Calculated properties

Compound	Symmetry	Case	Method	Result
orthorhombic Sc5ZrRu6	Immm	(001) surface plane, 20.2-Å-thick slab	hybrid DFT (HSE06)	DOS near EF (about ±0.2 eV) 0.466 states/eV per atom
hexagonal Mg3Rh2NiIn3	P-62m	(10-10) surface plane, 6.5-Å-thick slab	hybrid DFT (HSE06)	DOS near EF (about ±0.2 eV) 0.383 states/eV per atom
PdSeS	P3m1	-	DFT (r2SCAN)	DOS near EF (about ±0.2 eV) 0.337 states/eV per atom; average Fermi velocity 4.745 10⁵ m/s
orthorhombic Fe5B2	Cmmm	-	AM05	DOS near EF (about ±0.2 eV) 0.629 states/eV per atom; spin polarization around the Fermi energy -13.99 %; maximum spin magnetic moment on a single atom 2.464 μ_B